First-principles data

Ru_n cluster (n = 4) adsorbed on a 1T-phase SnS₂ monolayer, lowest-lying isomer found, unreacted with the support by HSE06+D3(BJ)//r²SCAN+rVV10 (remark: the same calculation in r2SCAN+rVV10 missed its lab check; a much lower form may have been missed; rests on an intact structure that is metastable against reacting with the surface; the program warned about an electronic state; the flat form isn't level) => dissociation energy into adsorbed 2-atom and 2-atom clusters 5.46 eV
gas-phase dissociation AlMe2(NH2) → AlMe(NH2) + CH3 by ωB97M-V//ωB97X-D3(BJ) (remark: not checked against measurements) => energy required to break the bond at T = 0 K 3.70 eV